Simulation summary

Nb1 O4 Ti1 (space group P-1) was studied in r2SCAN+U, where its effective mass of holes in a direction inclined at 23° to [1−10] equals 2.8 m0 and its effective mass of holes in a direction inclined at 19° to [110] equals 11 m0.
Am3 Sb1 Te2 (space group Immm) was studied in HSE06, where its calculated band-gap energy equals 0.0 eV.
Within r2SCAN+rVV10, C13H11NOS (space group P21) is found to have an average C Bader charge of 0.09 e, an average H Bader charge of 0.11 e, an average O Bader charge of -1.26 e, an average N Bader charge of -1.36 e and an average S Bader charge of 0.26 e.
Within r2SCAN shifted to the HSE06 gap, Ce2 Hf2 O5 S2 (space group I4/mmm) is found to have a refractive index in the long-wavelength limit of 2.10, a high-frequency relative permittivity of 4.40, an index of refraction at 589 nm of 2.17, a long-wavelength birefringence of 0.064, a birefringence (λ = 589 nm) of 0.142 and an energy at which direct absorption first reaches 1 per micrometre of 2.49 eV.
Gd2MgPtO6 (space group P21/c) was studied in r²SCAN, where its E above hull equals 0.0 meV/atom, its atomisation energy per atom equals 5.97 eV per atom, its density equals 8.89 g cm⁻³ and its formation enthalpy with spin-orbit coupling equals -2.731 eV per atom.
Cr1 Mn1 O4 V1 (space group Imma) was studied in HSE06, where its magnitude of the largest Mn magnetic moment within atomic spheres equals 4.05 μ_B, its magnitude of the largest Cr magnetic moment within atomic spheres equals 2.47 μ_B and its magnitude of the largest V magnetic moment within atomic spheres equals 1.54 μ_B.
Ti6TaFe5 (space group Immm) was studied in r²SCAN, where its Ta-site μ_spin magnitude (incl. SOC) equals 0.45 μ_B and its total spin moment M_spin with spin–orbit coupling (SOC) equals 4.05 μB per formula unit.
The 99Ru Mössbauer spectrum of Cu1 Ru1 Ti4 (space group P4/mmm) was studied in r²SCAN, where its isomer shift at Ru nuclei with respect to a metallic Ru absorber equals 0.08 mm/s, its Ru quadrupole coupling constant equals 0.15 mm/s, its ruthenium electric field gradient (Vzz) equals 2.00 ×10²¹ V/m² and its ruthenium electric field gradient (EFG) asymmetry parameter equals 0.00.
Within r²SCAN, Ag1 Ba1 F5 (space group C2/c) is found to have a shortest Ag–F bond length of 1.93 Å and a shortest Ba–F bond length of 2.67 Å.
Rb1 Sb1 Tl1 (space group C2/m) was studied in r2SCAN+rVV10, where its reflectivity at 450 nm equals 44 %, its reflectivity at 550 nm equals 40 %, its reflectivity at 633 nm equals 40 % and its reflectivity at 650 nm equals 39 %.
Rb2ErTmSe4 (space group P2/m) was studied in r2SCAN+rVV10, where its shortest Tm–Se bond length equals 2.84 Å, its shortest Er–Se bond length equals 2.85 Å and its shortest Rb–Se bond length equals 3.39 Å.
Al5 Ir1 La1 Ni1 (space group Imm2) was studied in r²SCAN, where its reflectivity at 450 nm equals 51 %, its reflectivity at 550 nm equals 54 %, its reflectivity at 633 nm equals 53 % and its reflectivity at 650 nm equals 54 %.
Within r2SCAN+rVV10, La7BBr12 (space group R-3) is found to have a shortest La–B bond length of 2.73 Å and a shortest La–Br bond length of 3.02 Å.
Within r²SCAN, Ir3 Ni1 P4 Y2 (space group P-4m2) is found to have a volume of 16 A^3/atom.
Within r²SCAN, Ca2 Ga7 Ni1 (space group P-4m2) is found to have an imaginary dielectric function ε2 (interband only) at 3 eV of 17 and an imaginary dielectric function ε2 (interband only) at 5 eV of 7.0.
Within r2SCAN+rVV10, C12H14O2S (space group P-1) is found to have a K0 of 13 GPa.